First-principles data

crystal & symmetry & case & functional & remark & magnetization M [μB/atom] \\
\hline
CrSb2 & Pnnm & (010) surface, 3.4 Å film & r²SCAN & not the ground state & 1.51 \\